DFT results

Q: What does DFT-PBEsol give for tetragonal Bi$_3$PdZr$_2$ in P$\bar{4}$m2?
A: The calculated E$_g$ is 0.0 eV.